Simulation summary

## bare Cu(100), reaction Hf(NEtMe)4 → C12H31HfN4* + H* (by C-H scission; Hf(NEtMe)4 = tetrakis(ethylmethylamido)hafnium), 1.01 nm² cell, gas at 10 Pa
transition-state theory on optB88-vdW//r2SCAN+rVV10 results
remark: r2SCAN+rVV10 missed its lab check on sticking probabilities; crowded by its periodic images
log10 of the surface reaction rate constant relative to the adsorbed state, k in s⁻¹, T = 250 °C: 4.7
log10 k_r (reverse reaction, k_r in s⁻¹) at 250 °C: 6.8
log10 γ (γ = reaction probability per collision) at 250 °C: -1.1

## bare (110) face of molybdenum, reaction Mo(CO)6 → Mo(CO)6* (between the inhibitors) at a full inhibitor layer of iodoethane (bound by EtI → C2H5* + I*; 2.6 per nm²), less one molecule per cell,, lateral cell area: 1.54 nm²
rev-vdW-DF2//r2SCAN+rVV10 results
remark: not checked against measurements; the inhibitors move aside, over an unknown barrier; the top is only an upper limit; the top may be a constrained point on the way into the layer
apparent activation energy relative to the separated reactants: -0.97 eV

## bare (110) face of tungsten, reaction C5H15N2Si* → CH3* + C4H12N2Si* at a full inhibitor layer of tris(dimethylamino)(methyl)silane (bound by SiMe(NMe2)3 → SiC5H15N2* + C2H6N*; 1.3 per nm²), lateral cell area: 1.48 nm²
transition-state theory on r2SCAN+rVV10 results
remark: this method missed its lab check on layers' densities and losses; a higher saddle may lie on the way; faster ways of decomposing weren't searched; the product can fall back, so it assumes a further step that takes 1 s; the products may lie far above their lowest places; with estimated vibrations
log10 of the site-normalised net rate (s⁻¹) at 150 °C, parallel reactions not considered: -13.3
log10 of the site-normalised net rate (s⁻¹) at 250 °C, parallel reactions not considered: -10.9
log10 of the site-normalised net rate (s⁻¹) at 350 °C, parallel reactions not considered: -9.2
log10 of the site-normalised net rate (s⁻¹) at 450 °C, parallel reactions not considered: -8.0

## amorphous MoO3 surface bearing 4.1 OH groups per square nanometer, a model of the native oxide on Mo metal, reaction O-H* + Ru(tmm)(CO)3 → O-Ru(CO)3(tmm·H)* (Ru(tmm)(CO)3 = tricarbonyl(trimethylenemethane)ruthenium) at a full inhibitor layer of bis(dimethylamino)dimethylsilane (bound by SiMe2(NMe2)2 + H* → SiC4H12N* + C2H7N; 2.0 per nm²), less one molecule per cell,, lateral cell area: 1.46 nm²
r2SCAN+rVV10 results
remark: an unconfirmed saddle; one patch of a glass that a learned potential made
Bader charge of the reacting H atom at the transition state: 0.36 e
Bader charge of the reacting Ru atom at the transition state: 0.94 e
Bader charge of the reacting C atom at the transition state: -0.25 e